First-principles data

cubic AuMn (space group Pm-3m), neutral point defect V_Mn, 32-site supercell, μ_Au at the Au-rich limit; PBEsol; ΔEf: 0.8 eV
cubic LiAlCo4Se8 (space group F-43m), neutral point defect V_Se (next to 1 Al and 3 Co), 28-atom host supercell, chemical potentials taken from the elemental phases; LDA (remark: doubtful: it includes the strain energy of another functional's geometry); ΔEf: 3.0 eV
α-Rh2O3, neutral point defect V_Rh, 40-site supercell, μ_Rh at the Rh-rich limit; PBEsol (remark: doubtful); ΔEf: 1.0 eV
tetragonal Na6AsPSe8 (space group P-4), neutral point defect V_Na (site 3 of 4), 32-atom host supercell, chemical potentials taken from the elemental phases; PBEsol; ΔEf: 2.5 eV
rhombohedral ordered In0.75Ga0.25P0.25As0.75 (space group R3m), neutral point defect V_Ga, 32-atom host supercell, chemical potentials taken from the elemental phases; PBEsol; ΔEf: 3.3 eV
hexagonal HfC (space group P63mc), neutral point defect V_Hf (site 1 of 2), 32-site supercell, μ_C at the C-rich limit; PBEsol (remark: doubtful: it includes the strain energy of another functional's geometry); ΔEf: 8.3 eV
trigonal ordered In0.25Ga0.75Se0.75S0.25 (space group P3m1), neutral point defect H_i, 32-atom host supercell, chemical potentials taken from the elemental phases; PBE+D4 (remark: doubtful: it includes the strain energy of another functional's geometry); ΔEf: 1.4 eV
orthorhombic CoNi4Si10 (space group Immm), neutral point defect V_Si (next to 1 Co and 3 Ni), 30-atom host supercell, chemical potentials taken from the elemental phases; SevenNet-l3i5 (machine-learned potential); ΔEf: 0.7 eV
trigonal Ga2NP (space group P3m1), neutral point defect V_Ga (site 4 of 6), 36-atom host supercell, chemical potentials taken from the elemental phases; r2SCAN (remark: doubtful: it includes the strain energy of another functional's geometry); ΔEf: 3.5 eV
perovskite BaZrS3, neutral point defect V_S (next to 1 Zr), 40-atom host supercell, chemical potentials taken from the elemental phases; PET-OMat-S (machine-learned potential); ΔEf: 2.9 eV
monoclinic CaMn2Si4O12 (space group C2), neutral point defect V_O (site 2 of 6), 38-atom host supercell, chemical potentials taken from the elemental phases; r2SCAN; ΔEf: 6.1 eV
A15 Zr3Sn, neutral point defect Zr_Sn, 32-site supercell, μ_Zr at the Zr-rich limit; MACE-MPA-0 (machine-learned potential); ΔEf: 0.4 eV
SnGe2SiO8 (space group Cmm2), neutral O vacancy (next to 1 Ge, 1 Si and 1 Sn), 24-atom cell, from the pure elements; PBE; ΔEf: 3.7 eV
cubic Ru3RhAl4 (space group Im-3m), neutral point defect V_Al, 32-atom host supercell, chemical potentials taken from the elemental phases; PBEsol (remark: doubtful); ΔEf: 4.5 eV
WMo3Se4Te4 (space group P3m1), neutral W-on-Mo antisite (site 3 of 3), 36-atom cell, from the pure elements; r2SCAN (remark: doubtful: it includes the strain energy of another functional's geometry); ΔEf: 0.5 eV
monoclinic ordered Zr0.25Ti0.75Si (space group Pm), neutral point defect V_Ti (site 2 of 3), 32-atom host supercell, chemical potentials taken from the elemental phases; PBE; ΔEf: 3.1 eV
W2MoSi6 (space group Fmmm), neutral Si vacancy (next to 1 Mo, 5 Si and 4 W), 27-atom cell, from the pure elements; MACE-MPA-0 (machine-learned potential); ΔEf: 2.0 eV
KRbSn2O3 (space group R-3m), neutral Sn vacancy, 28-atom cell, from the pure elements; PET-OMat-S (machine-learned potential); ΔEf: 3.6 eV
trigonal Pd6GeSi2 (space group P3), neutral point defect Si_Pd (11-fold site), 27-atom host supercell, chemical potentials taken from the elemental phases; r²SCAN+rVV10 (remark: doubtful: it includes the strain energy of another functional's geometry); ΔEf: 2.2 eV
ScZn12 (space group C2/m), neutral Zn vacancy (14-fold site), 26-atom cell, Zn-rich; r2SCAN (remark: doubtful: it includes the strain energy of another functional's geometry); ΔEf: 0.8 eV
cubic GaP, neutral point defect V_Ga, 32-site supercell, μ_P at the P-rich limit; LDA; ΔEf: 3.7 eV
orthorhombic BiSeI (space group Pnma), neutral point defect V_I, 24-atom host supercell, chemical potentials taken from the elemental phases; LDA (remark: doubtful: it includes the strain energy of another functional's geometry); ΔEf: 2.9 eV
tetragonal GaAs (space group I-4m2), neutral point defect As_i, -2% biaxial (001) strain, 32-atom supercell, As-rich conditions; PBE (remark: doubtful); ΔEf: 3.6 eV
Ba2LaCu3O6 (space group P4/mmm), neutral Ba vacancy, 24-atom cell, from the pure elements; AM05 (remark: doubtful: it includes the strain energy of another functional's geometry); ΔEf: 7.7 eV